We ran r²SCAN+rVV10 on a free-standing (101) film of 8 cation layers cut from polar orthorhombic (Pca21) Hf0.5Zr0.5O2 (polar axis c, Hf and Zr in alternate planes, with 3 × (O added as a peroxide) on each face per 37 Å² cell) (remark: not checked against measurements; rough) and found that its triplet energy relative to the singlet is 3.3 eV.